Computed values

Task: estimate the an estimate of the light of Eu²⁺ (r2SCAN+U ΔSCF and a learned potential's force constants for a structure that it relaxed and DFT didn't) result for β-KSiH$_3$.
Answer: estimated Stokes shift of Eu²⁺ 0.60 eV and estimated width of Eu²⁺'s emission band at 300 K 332 meV

Task: estimate the r²SCAN result for InHf2SbO8 in C2/m.
Answer: calculated band gap 3.12 eV

Q: What does r²SCAN give for beta-SO$_3$?
A: The formation energy is -1.12 eV/atom.
Experiment gives SO3 (P21/c) a formation enthalpy of -449.6 kJ/mol, or -1.165 eV/atom (β, single crystal, 298 K).

Q: What does r²SCAN give for Li2MgIr in Fm-3m?
A: The density is 6.94 g/cm³, the cohesive energy is 3.07 eV/atom and the states at Fermi level is 0.38 per eV per atom.